Calculated properties

crawfordite (Na3Sr(CO3)(PO4))
functional: DFT-r2SCAN
C46: -3.1 GPa

SrMgAu2In [I-4m2]
functional: DFT-r2SCAN
C11: 73.2 GPa
C12: 54.3 GPa
C13: 55.5 GPa
C33: 101 GPa
C44: 24.2 GPa
C66: 22.6 GPa

Cu2AlBS4 [I-4]
functional: DFT-r2SCAN
C16: 0.5 GPa

Sc4Co3Pt [Pmmm]
functional: DFT-r2SCAN
C11: 203 GPa
C12: 73.1 GPa
C13: 69.2 GPa
C22: 200 GPa
C23: 67.9 GPa
C33: 195 GPa

Mn5Ru3 [Cmmm]
functional: DFT-r2SCAN
C44: 125 GPa
C55: 131 GPa
C66: 140 GPa

C18H16N14O2Zn [P-1]
functional: r2SCAN+rVV10
C45: 8.2 GPa
C46: 3.1 GPa
C56: -0.2 GPa

MnV3Sb2(PO4)6 [P1]
functional: r2SCAN+U
C11: 105 GPa
C12: 12.2 GPa
C13: 49.2 GPa
C22: 99.1 GPa
C23: 49.4 GPa
C33: 74.7 GPa

Pd6P [P21/c]
functional: DFT-r2SCAN
C11: 250 GPa
C12: 155 GPa
C13: 127 GPa
C22: 206 GPa
C23: 139 GPa
C33: 198 GPa

Sr2RhIr [Amm2]
functional: DFT-r2SCAN
C44: 26.9 GPa
C55: 17.7 GPa
C66: 16.6 GPa

CaIn2F6 [C2/c]
functional: DFT-r2SCAN
C11: 102 GPa
C12: 51.7 GPa
C13: 52.7 GPa
C22: 90.0 GPa
C23: 46.2 GPa
C33: 155 GPa

Zn2AlAsO6 [C2/c]
functional: DFT-r2SCAN
C44: 117 GPa
C55: 55.8 GPa
C66: 34.7 GPa
C15: 14.6 GPa
C25: 30.0 GPa
C35: -26.3 GPa

Cu4SiP10 [R3m]
functional: DFT-r2SCAN
C11: 181 GPa
C12: 45.4 GPa
C13: 29.7 GPa
C33: 203 GPa
C44: 55.8 GPa
C14: 16.4 GPa

CoRuRh2 [P4/mmm]
functional: DFT-r2SCAN
C11: 496 GPa
C12: 105 GPa
C13: 182 GPa
C33: 381 GPa
C44: 181 GPa
C66: 116 GPa

Pd2Au3Al2 [C2/m]
functional: DFT-r2SCAN
C44: 58.8 GPa
C55: 39.1 GPa
C66: 54.9 GPa
C15: -20.1 GPa
C25: 1.2 GPa
C35: 13.6 GPa

C5H6Br2S5 [P-1]
functional: r2SCAN+rVV10
C44: 8.4 GPa
C55: 4.0 GPa
C66: 2.8 GPa
C14: 2.8 GPa
C15: 2.4 GPa
C16: 0.2 GPa

Sr2Mn2O4Te [Pnma]
functional: DFT-r2SCAN
C44: 26.4 GPa
C55: 45.4 GPa
C66: 33.7 GPa